[LC-ωPBE] Si3≡C• adatom over a second-layer C near the polar-face SiO2/4H-SiC interface, 0.5 Å into the amorphous SiO2 from interface 1, the Si face, (0001), of 4H-SiC against SiO2, total charge 0, reaction: C• + HF → C-F + H (remark: one path at one site in one model; the released atom ends up bonded, not free; an end point may not be fully relaxed; not checked against measurements): energy of the final state relative to the neutral dangling bond alone and HF in the gas = -0.75 eV
[r²SCAN with a full core hole] non-crystalline In-Zn oxide of metal composition In:Zn = 1:1, O atom (neighbours Zn at 1.93 Å (which has 4 O), Zn at 1.95 Å (4 O), Zn at 2.17 Å (4 O), In at 2.20 Å (5 O); 2.61 Å from the defect) at an O vacancy (charge +2; the missing O was bonded to 1 In and 3 Zn; nearest metals In at 1.9 Å, Zn at 2.2 Å, Zn at 2.6 Å, Zn at 3.0 Å and Zn at 3.3 Å) (remark: such values missed their lab check; a learned potential made the glass; includes a lasting rearrangement of the glass): shift of the onset of the O K-edge absorption (relative to the same atom without the defect) = 0.41 eV, shift of the centroid of the O K-edge absorption (relative to the same atom without the defect) = 0.11 eV
[PBEsol on r²SCAN geometries] V at an Ti site in a-Ti35Al15N50, averaged over sites (remark: not checked against measurements; a learned potential made the glass): substitution energy (against bulk V and bulk Ti) = 1.20 eV
[rev-vdW-DF2] bilayer of MoSSe (Se-Mo-S from the bottom) over MoSSe (S-Mo-Se from the bottom) along the sliding path from AbA BcB to AbA CaC, 8 GPa out-of-plane compression, bottom-to-top site notation, anions capitalized (remark: not checked against measurements; sensitive to the choice of valence shells): energy of a shear domain wall (Frenkel-Kontorova model) = 1.797 eV/nm, energy of a tensile domain wall (Frenkel-Kontorova model) = 2.884 eV/nm, width of a tensile domain wall (Frenkel-Kontorova model) = 3.14 nm
[RPBE//rev-vdW-DF2] Si3H8 adsorbed on Si-terminated IrSi(011) (axes b < a < c) precovered with 4.4 PF3 per nm², 1.57 nm² cell (remark: the same calculation in rev-vdW-DF2 missed its lab check on clean surfaces; an adsorbed state may be short-lived; it may split as it lands; it binds differently on the clean surface): change in adsorption energy from the clean surface (positive if weaker) = -0.22 eV
[HSE06] c-indium oxide, substitutional zirconium on the indium site next to fluorine in an interstitial position, charge +1, spin 1/2, on the In site with 6 O at a mean 2.19 Å, about C1 symmetry, nucleus: F with 1 Zr at 2.09 Å, 1 In at 2.17 Å and 1 O at 2.23 Å, part of the defect, 2.23 Å from the atom with the most spin (remark: a lower, rearranged state exists; in a test radical the isotropic part was over 25% off the all-electron value): principal ¹⁹F hyperfine value (smallest in size) = 2.99 MHz, principal ¹⁹F hyperfine value (middle in size) = 6.38 MHz, principal ¹⁹F hyperfine value (largest in size) = 431 MHz, core-polarization part of the isotropic ¹⁹F hyperfine coupling = -99.1 MHz
[RPBE//rev-vdW-DF2] atomic O adsorbed on Ru(0001) precovered with 5.9 CH3 per nm², 1.02 nm² cell (remark: the same calculation in rev-vdW-DF2 missed its lab check on clean surfaces): formation energy (against H2O(g) and H2(g)) = -0.02 eV, change in adsorption energy from the clean surface (positive if weaker) = 0.16 eV
[HISS] interstitial hydrogen close to the interface of a-SiO2 on 1L MoS2, 0.4 Å deep on the ML MoS2 side of interface 1, +1 charge state bonded to 1 O, -1 charge state bonded to 1 H (remark: one site in one model; a metastable level in HSE06; includes a wider rearrangement of the stack; its depth differs with its charge; the same calculation in HSE06 missed its lab check): transition level above valence band of monolayer MoS2 (+1/0) = 1.77 eV